Formula & Symmetry & System & Functional & Remark & Overall reaction energy per atom removed [eV] \\
\hline
CaF$_{2}$(s) & Fm-3m & etch reaction CaF2(s) + NH3(g) → CaF2(NH3)(g) & RPBE//r2SCAN+rVV10 & only r2SCAN+rVV10 has a lab check's verdict & 2.43 \\